amorphous 1:2:1 indium-gallium-zinc oxide, O atom (bonded to 1 In and 2 Ga; 3.76 Å from the defect) at interstitial H (charge +1; as a hydroxyl; nearest metals Ga at 2.4 Å, Ga at 2.5 Å, Zn at 2.9 Å, In at 3.1 Å and Ga at 3.2 Å)
functional: r2SCAN meta-GGA
remark: not checked against measurements; a learned potential made the glass; without the cell's charged background, about 0.2 eV higher per unit of positive charge; with the core hole its sign may differ
O 1s XPS binding energy shift (initial-state approximation) referenced to the mean of all O sites in the defect-free film: 0.15 eV
initial-state contribution to the O 1s binding energy shift, referenced to the same atom with no defect present: 0.23 eV

α-tellurium dioxide, O-site P
functional: HSE06 hybrid DFT
remark: an unsure finite-size correction; the host's gap may be too narrow; not checked against measurements
ε(+3/+5) − E_v: 1.81 eV
E_c − ε(+3/+5): 2.39 eV

Si3N4(10-10) (β phase, clean surface + 4.5 adsorbed HBr per nm²), reaction HBr(g) → HBr(surface, split or whole), 1.32 nm² cell
functional: rev-vdW-DF2//r2SCAN+rVV10
remark: not checked against measurements; a rebuilt layer, which a real surface needn't reach
avg. reaction energy, zero to current coverage: -3.43 eV
average ΔE of reaction over the coverage range from 3.0 per nm² to the present coverage: -2.40 eV

the aqueous cleavage of the Si-O bond of Si(OH)3-OH by water, 6 further explicit waters, in pure water, associative path
functional: PBE0-D3(BJ)/SMD//B3LYP-D4
remark: this method missed its lab check
Δ‡G at 25 °C (greatest increase from the reactants or any preceding local minimum): 71.0 kJ/mol
common logarithm of the transition-state theory (TST) rate per bond per second in pure water at 25 °C: 0.4

a-Ga2O3, O atom (bonded to 3 Ga; 2.74 Å from the defect) at an O vacancy holding one H (charge +1; as H on metal; the missing O was bonded to 3 Ga; nearest metals Ga at 1.7 Å, Ga at 1.9 Å, Ga at 2.8 Å, Ga at 2.9 Å and Ga at 3.2 Å)
functional: LAK on r2SCAN geometries
remark: such values missed their lab check; a learned potential made the glass
oxygen-17 quadrupolar coupling C_Q: 6.83 MHz

amorphous In-Ga-Zn oxide (In:Ga:Zn = 1:4:1), Zn atom (bonded to 4 O at 1.91 to 2.11 Å), defect-free, quenched sample 8
functional: r2SCAN with semicore states
remark: such values missed their lab check; a learned potential made the glass
nuclear quadrupole coupling constant C_Q of ⁶⁷Zn: -25.1 MHz

wurtzite AlN in P63mc, O on N's site next to Ti on Al's site, charge +1, spin 1/2, about Cs symmetry, nucleus: O with 3 Al at 1.90 to 1.93 Å and 1 Ti at 2.10 Å, part of the defect, 2.1 Å from the atom with the most spin
functional: HSE06 hybrid DFT
¹⁷O hyperfine coupling (A_xx + A_yy + A_zz)/3: -0.23 MHz
¹⁷O anisotropic HFCC A_aniso (A∥ = A_iso + 2A_aniso): -3.37 MHz
oxygen-17 quadrupole coupling constant (QCC): 1.31 MHz
EFG asymmetry (V_xx − V_yy)/V_zz: 0.74
net spin within the atom's Voronoi cell: 0.032 electrons
p-projected spin magnetization within the atom's PAW sphere: 0.006 electrons

amorphous 3:2:1 indium-gallium-zinc oxide, O atom (bonded to 2 In, 1 Ga and 1 Zn; 3.58 Å from the defect) at an O vacancy (charge +2; the missing O was bonded to 1 In, 2 Ga and 1 Zn; nearest metals Zn at 2.4 Å, Ga at 2.5 Å, In at 2.8 Å, Ga at 2.9 Å and Ga at 3.5 Å)
functional: LAK on r2SCAN geometries
remark: such values missed their lab check; a learned potential made the glass; the sign means little, as η is near 1
oxygen-17 quadrupolar coupling C_Q: 2.08 MHz

subsurface B migration toward the Si-terminated (112) surface of tetragonal-phase WSi2, 1.2 B atoms/nm², from its most stable site up to 2.15 Å deep to that on the surface
functional: RPBE on rescaled rev-vdW-DF2 geometries
remark: not checked against measurements
overall activation barrier E_a (not ZPE-corrected): 0.72 eV

O-covered W(110) (2×1, 0.5 ML, threefold hollows), band of the W-O stretch of O bonded to Hf and two W (one mode per cell) at the reacting site after the step HfCl4 → HfCl3* + Cl*, 1.1 nm² cell
functional: r2SCAN+rVV10
remark: not checked against measurements; the product may have lower forms
IR band intensity per simulation cell (electric field along the surface normal): 5.6 km/mol

NO adsorbed on bare GaAs(110), coverage 0.74 per nm², intact
functional: rev-vdW-DF2//r2SCAN+rVV10
remark: the same calculation in r2SCAN+rVV10 missed its lab check
energy of adsorption, negative when adsorption is favorable: -0.52 eV

first TS of aqueous Si–N scission in the silicon nitride cluster model Si(NHSiH3)(NH2)2–NHSiH3 by H3PO4 with H3O⁺, 3 further explicit waters, etchant at 1 mol/L, its parts already together, associative path; at this point: Si-O forms
functional: ωB97M-V/SMD//B3LYP-D4
Si(central)–N(leaving) Wiberg index: 0.90
IAO atomic charge at the Si centre: 1.76 e
IAO partial charge of the leaving nitrogen atom: -1.15 e
bond order (Wiberg) of the nascent Si–O bond: 0.18

aqueous conversion of [Cd(C3H2O4)2(H2O)3]²⁻ (octahedral, singlet, ligand bound by 3 carboxyl O) to [Cd(C3H2O4)2(H2O)4]²⁻ (capped trigonal prismatic, singlet, ligand bound by 3 carboxyl O), balanced by liquid water; ligand, in any protonation state: malonate
functional: ωB97M-V/SMD//B3LYP-D4 with 12 explicit outer waters and a learned potential's vibrations
remark: not checked against measurements; unsure by about 10 kJ/mol; a structure keeps a stray imaginary mode
standard Gibbs energy change at 25 °C: 10.0 kJ/mol

the 180° domain wall on (010) in polar orthorhombic (Pca21) HfO2, with the tetragonal pattern reversed and the polar layers in register, which is locally Pbca, strained across the polar axis by 0% along a and -3% along b
functional: r2SCAN meta-GGA
remark: not checked against measurements
energy barrier for collective wall migration by one step (O remains in its cation tetrahedron): 632.8 mJ/m²
ΔP across the domain wall with O confined to its cation tetrahedron: 114.9 μC/cm²

(101) face of α-cristobalite (SiO2) bearing 4.9 single silanols (≡Si–OH) per square nanometre, reaction O-Ta(NMe2)4* + H2O + H2O → O-Ta(NMe2)3(OH)* + HNMe2 + H2O (co-reactant's ligand exchange; following O-H* + Ta(NMe2)5 → O-Ta(NMe2)4* + HNMe2; the grafted Ta is bonded to one O of the surface), 1.63 nm² cell
functional: r2SCAN+rVV10
transition-state ν_imag (lower bound): 363 cm^-1

(CH3)2NNH2* → N(CH3)2* + NH2* on the Rh(111) surface with 1.9 (EtCp) nm⁻² preadsorbed, 1.57 nm² cell
functional: harmonic transition-state theory on r2SCAN+rVV10//rev-vdW-DF2
remark: the same calculation in rev-vdW-DF2 missed its lab check on clean surfaces' barriers; the slab's lower magnetic state isn't used; may be too fast, as any rise to the separated fragments isn't counted
log10 of the forward rate coefficient in s⁻¹ at 200 °C: 9.7
log10 of the forward rate coefficient in s⁻¹ at 300 °C: 10.3
log10 of the forward rate coefficient in s⁻¹ at 400 °C: 10.7